Calculated properties

Ge4Se3S in P-1, P on Se's site, an ordered alloy, on the 2i site with 3 Ge neighbours at a mean 2.56 Å / DD-RSH-CAM / distance between P and its nearest neighbor Se in the +1 charge state: 2.33 Å / off-center distance of the P dopant, charge state +1: 0.84 Å / distance between P and its nearest neighbor Ge in the -1 charge state: 2.44 Å / off-center distance of the P dopant, charge state -1: 0.09 Å